compound & space group & system & functional & remark & result \\
\hline
triclinic Ca3Au8Sn3 & P-1 & neutral antisite Au on the Sn sublattice (8-fold site), relative to the pure elements, supercell of 28 atoms & LDA & doubtful: it includes the strain energy of another functional's geometry & formation energy 0.5 eV \\
Sr2Ir3AuGa4 & C222 & Pb substituting for Ga (site 1 of 3), 1 in 12 & r²SCAN & - & density of states within about 0.4 eV of the Fermi level 0.453 states/eV per atom \\
orthorhombic Ti3Fe5RuGe3 & Imm2 & - & GGA-PBEsol & - & formation energy -0.6 eV/atom \\
orthorhombic Ba3VO6 & Cmc2_1 & - & GGA-PBEsol & - & largest spin moment on one atom 0.493 μB \\